Computed values

wurtzite GaN doped with 33.3% Gd on the cation sites, (0001)-oriented film at +1% biaxial strain, single Ga32Gd16N48 special quasirandom structure; r2SCAN+rVV10 (remark: the same calculation in HSE06 missed its lab check; 4f levels left out); calculated electronic band gap (counting any defect levels) 2.05 eV
monoclinic P21/c HfO2 co-doped with Y (6.25%) and Nb (6.25%) on the cation sublattice, polar-phase (001) in-plane lattice, ε∥ = -2%, this phase in its lowest-energy epitaxial orientation, single quasirandom Hf28Y2Nb2O64 supercell; DFT-r2SCAN (remark: not checked against measurements); calculated electronic band gap (counting any defect levels) 3.57 eV
wurtzite Zn0.67Mg0.33O doped with 16.7% Be on the cation sites, zero pressure, single Zn24Mg16Be8O48 SQS realization, lowest switching path found with all atoms free to move independently, 48 f.u.; HSE06 on r2SCAN+rVV10 geometries; calculated electronic band gap (at the transition state) 3.85 eV
Al-doped tetragonal (P42/nmc) Hf0.5Zr0.5O2 with Al on 6.25% of cation sites and compensating vacancies on 1.56% of O sites, polar-phase (001) in-plane lattice, ε∥ = +1%, this phase in its lowest-energy epitaxial orientation, single quasirandom Hf15Zr15Al2O63 supercell; DFT-PBEsol (remark: not checked against measurements; the tetragonal cell is distorted, and is tetragonal only on average); calculated electronic band gap (counting any defect levels) 4.02 eV
a 4-layer stack of WSi2N4 in AbBcBbA BcCaCcB CaAbAaC AbBcBbA stacking, sites lettered from the bottom, anions in capitals; rev-vdW-DF2 (remark: not checked against measurements); calculated electronic band gap 1.65 eV
a parallel bilayer of SnSe2 on ZrSe2 in AbC AbC stacking, sites lettered from the bottom, anions in capitals, strained to a common lattice; HSE06 on r2SCAN+rVV10 geometries (remark: not checked against measurements); calculated electronic band gap 1.10 eV
(010)-oriented 180° domain boundary in polar orthorhombic Hf0.5Zr0.5O2, space group Pca2_1, with the tetragonal pattern reversed and the polar layers in register, which is locally Pbca, cations ordered in planes that alternate along a; r2SCAN+rVV10 (remark: not checked against measurements); calculated electronic band gap (of a single domain, on the supercell's k-mesh) 4.62 eV; calculated electronic band gap (with the walls, on the supercell's k-mesh) 4.52 eV; VBM position relative to the single-domain VBM -0.01 eV; conduction band minimum relative to that of a single domain -0.11 eV
Mo-doped polar orthorhombic (Pca2_1) HfO2 with Mo on 12.5% of the cation sites and compensating vacancies on 6.25% of the cation sites, no applied stress, one SQS realization with cell contents Hf26Mo4O64; DFT-HSE06 (remark: not checked against measurements); calculated electronic band gap (counting any defect levels) 3.73 eV
polar orthorhombic (Pca21) Hf0.5Zr0.5O2 with Y on 6.25% of the cation sites and Ta on 6.25% of the cation sites, stress-free, one quasi-random Hf14Zr14Y2Ta2O64 cell, uniform polarization reversal through the tetragonal structure; HSE06 on r2SCAN+rVV10 geometries; calculated electronic band gap (at the transition state) 5.47 eV
Fe-doped tetragonal (P42/nmc) HfO2 with Fe on 12.5% of cation sites and compensating vacancies on 3.12% of O sites, no applied stress, one SQS realization with cell contents Hf28Fe4O62; r2SCAN+rVV10 (remark: not checked against measurements; the tetragonal cell is distorted, and is tetragonal only on average); calculated electronic band gap (counting any defect levels) 1.67 eV
wurtzite AlN doped with 6.25% B on the cation sites, no applied stress, one SQS realization with cell contents Al45B3N48; HSE06 on r2SCAN+rVV10 geometries (remark: this method missed its lab check); calculated electronic band gap (counting any defect levels) 5.68 eV
polar orthorhombic (Pca21) ZrO2 with Gd on 6.25% of the cation sites and compensating vacancies on 1.56% of the O sites, (111) film at 0% biaxial strain, one quasi-random Zr30Gd2O63 cell; DFT (LDA) (remark: not checked against measurements; 4f levels left out); calculated electronic band gap (counting any defect levels) 3.52 eV